Computed values

Formula  Space group  Case  Functional  DOS within ~0.4 eV of E$_{F}$ [states/eV per atom]
Ge$_{5}$C  P$\bar{6}$2m, #189  -  DFT (PBEsol)  0.085
HfZr$_{2}$Ti$_{3}$N$_{6}$  P3m1, #156  (11$\bar{2}$0)-plane biaxial strain: +1%  DFT-LDA  0.389
AlB$_{6}$N$_{6}$P  Fmm2, #42  -  DFT-LDA  0.051
Zn$_{3}$Al$_{2}$Ge$_{3}$N$_{8}$  Cmm2, #35  (001)-plane biaxial strain: +1.5%  DFT-LDA  0.022